Calculated properties

InMg5 [R32]
functional: DFT (r2SCAN)
magnetic moment per atom: 0.0 μB/atom

S4Ta2Tl [R-3m]
functional: r2SCAN+rVV10
signed spin polarisation of the current (majority +, minority −): 0.0 %
root mean square Fermi velocity: 4.27 10⁵ m/s
min. plasma freq. over all directions: 0.62 eV
ρλ figure of merit: 19.7 10⁻¹⁶ Ω m²
ρ × λ (best axis): 13.3 10⁻¹⁶ Ω m²
resistivity–mean free path product along the least favorable axis: 448.7 10⁻¹⁶ Ω m²

Ag6CdZn [Fm-3m]
functional: DFT (PBEsol)
V/N: 17 Å³ per atom

LiScTe2 [P-3m1]
functional: HSE06, on the structure from r2SCAN+rVV10, of the electrons alone, at long wavelengths
n_HSE06: 2.964
birefringence at the HSE06 level: 0.338

Li3Ga4 [R3m]
functional: anisotropic Eliashberg theory in PBEsol
critical temperature within the anisotropic Migdal–Eliashberg formalism: 0.2 K

AsPo2Th [Cmcm]
functional: r2SCAN+rVV10, for the best-conducting or the mean polarisation
lowest plasmon energy (best-conducting or mean polarization): 15.31 eV

KPtTl [Pnma]
functional: DFT (r2SCAN)
density: 9.29 g/cc
E_compound − E_competing phases: 9 meV atom⁻¹
electronic density of states at the Fermi level N(EF): 0.29 per eV per atom

IrGaGe [F-43m], wavelength: 800, thickness: 10
functional: PBEsol, from the optical spectrum
ωp,intra: 6.78 eV